[ωB97M-V//r²SCAN+rVV10] α-cristobalite SiO2(101) with 4.9 single silanols per nm², etch step (*O)3Si(OH) + HF(g) + NH3(g) → (*O)2SiF(OH) + *OH + NH3(g) (HF breaking the Si-O back bond, with NH3 as the proton's relay), 1.63 nm² cell (remark: not checked against measurements; a proton is already shared or passed in the adsorbed state; other bonds change too): co-adsorption energy of both molecules before reaction (negative if bound) = -1.58 eV
[r²SCAN on HSE06 geometries] monoclinic HfO2 (space group P21/c), F on O's site next to Nb on Hf's site, charge +1, spin 1/2, on the O site with 3 Hf at a mean 2.08 Å, about C1 symmetry, nucleus: Hf with 7 O at 2.03 to 2.28 Å, 3.35 Å from the atom with the most spin: net spin on the atom (in its Voronoi cell) = 0.002 electrons